DFT results

Q: What does r2SCAN+rVV10 give for Al₇Sb₂Te₈ (101̄) (space group #1)?
A: The surface energy σ is 0.3 J/m^2.

Q: What does r2SCAN+rVV10 give for the (110) surface of CsIr2B2 (space group Fddd)?
A: The surface energy σ is 0.7 J/m^2.

Q: What does DFT (r2SCAN) give for Y₃Pd₃Ga₈ (112) (space group #71)?
A: The surface energy σ is 1.4 J/m^2.

Task: estimate the DFT (r2SCAN) result for ScHf₅N₃ (001) (space group #12).
Answer: surface energy σ 2.0 J/m^2

Q: What does DFT (r2SCAN) give for AuReN₂ (101̄1) (space group #194)?
A: The surface energy σ is 2.2 J/m^2.

Q: What does DFT (r2SCAN) give for the (11-20) surface of Sc2CuAl3 (space group R-3m)?
A: The surface energy σ is 1.6 J/m^2.

Q: What does DFT (r2SCAN) give for ScNiPd₄Pt₈ (1̄12) (space group #2)?
A: The surface energy σ is 1.7 J/m^2.

Q: What does r2SCAN+rVV10 give for SrSn₂Bi (0001) (space group #166)?
A: The surface energy σ is 0.4 J/m^2.

Q: What does DFT (r2SCAN) give for the (11-1) surface of Mg8Cd3InTe12 (space group P1)?
A: The surface energy σ is 0.4 J/m^2.

Task: estimate the DFT (r2SCAN) result for the (10-10) surface of Li11N4H (space group P63mc).
Answer: surface energy σ 0.6 J/m^2

Task: estimate the r2SCAN+U+rVV10 result for the (111) surface of Cu(O2)2 (space group Pnnm).
Answer: surface energy σ 0.6 J/m^2

Q: What does DFT (r2SCAN) give for LiCu₃ (121) (space group #59)?
A: The surface energy σ is 1.3 J/m^2.

Q: What does DFT (r2SCAN) give for Mg₂Ni₃Ga (101̄4) (space group #166) (spin-restricted)?
A: The surface energy σ is 1.8 J/m^2.

Task: estimate the DFT (r2SCAN) result for the (0001) surface plane of rosiaite (lead metaantimonate) (remark: may be polar).
Answer: surface energy σ 1.5 J/m^2

Task: estimate the r2SCAN+rVV10 result for SnICl (120) (space group #29).
Answer: surface energy σ 0.2 J/m^2

Q: What does r2SCAN+rVV10 give for InGaTe₂ (112̄0) (space group #160)?
A: The surface energy σ is 0.6 J/m^2.